Computed values

Formula  Space group  Case  Theory  Result
Al2PSb  R3m  on the lattice of Al2PAs  DFT (PBEsol)  average nearest-neighbor distance 2.374 Å; mean distance between the antimony site and the 4 closest atoms 2.510 Å
dirubidium telluride  Fm-3m  cell parameters taken from Rb2Se  DFT (r2SCAN)  average nearest-neighbor distance 3.487 Å; mean distance between the tellurium site and the 8 closest atoms 3.487 Å